Calculated properties

K2Pt2Te [Fmmm] | r²SCAN+rVV10 | cell volume per atom: 27.8 Å3/atom
SrCaO3 [P4/nmm] | r2SCAN | self-trapped hole (STH) binding energy: 0.44 eV | STH level depth: 1.72 eV
WAs6O12 [R-3] | r2SCAN | theoretical energy gap: 2.26 eV
Al2Zn3GeSe8 [P-4] | r²SCAN+rVV10 | volumetric mass density: 4.81 g/cc | formation energy ΔE_cp relative to the most competing phases: 12 meV per atom | E_coh: 3.51 eV per atom